Computed values

| Crystal | Space group | Case | Functional | Remark | Electron affinity [eV] |
|---|---|---|---|---|---|
| ordered In0.5Ga0.5Se | R3m, rhombohedral | 2D sheet, 1 layer thick | DFT (PBEsol) | doubtful | 4.53 |